Ti2MnC2H(110) (space group P4/nmm) | DFT (r2SCAN) | surface energy: 1.61 J/m^2
Ag2 O3 Si1(021) (space group P212121) | DFT (r2SCAN) (remark: may be polar) | surface energy: 0.87 J/m^2
ScAlO3 (space group R3c), (11-20) surface | DFT (r2SCAN) | surface energy: 1.73 J/m^2
Ag1 Cl5 Li2 Na2(105) (space group Immm) | DFT (r2SCAN) | surface energy: 0.19 J/m^2
MnV11N6 (space group Cm), (10-1) surface | DFT (r2SCAN) | surface energy: 2.30 J/m^2
Al1 Fe1(100) (space group P21/m) | DFT (r2SCAN) | surface energy: 1.93 J/m^2
Ga3 La2 Ni1(11-21) (space group P6/mmm), no spin | DFT (r2SCAN) | surface energy: 1.08 J/m^2
Cu1 Ga1 S3 Zn1(101) (space group P21) | DFT (r2SCAN) | surface energy: 0.39 J/m^2